DFT results

Within r2SCAN, the (310) surface of Mg3InN in Pm-3m is found to have a γ_surf of 1.0 J/m2.

Within r2SCAN, the (101) face of Mn2Pd7Sn3 in I4/mmm, no. 139 is found to have a γ_surf of 1.2 J/m2.

Within r2SCAN, the (010) face of Ca2BiMnO6 in Cmc2_1, no. 36 is found to have a γ_surf of 0.6 J/m2.

The (0001) face of SrGeTeO6 in P312, no. 149 was studied in r2SCAN, where its γ_surf equals 1.1 J/m2.

The (010) face of K2SrCdSb2 in Pmc2_1, no. 26 was studied in r2SCAN, where its γ_surf equals 0.3 J/m2.

The (001) face of DyTi2Ga4 in I4/mmm, no. 139 was studied in r2SCAN, where its γ_surf equals 1.5 J/m2.

The (001) face of CuAl3P2Se2 in P-4m2, no. 115 was studied in r2SCAN, where its γ_surf equals 0.3 J/m2.

Within r2SCAN, the (011) face of AgGaTeSe in I2_12_12_1, no. 24 is found to have a γ_surf of 0.3 J/m2.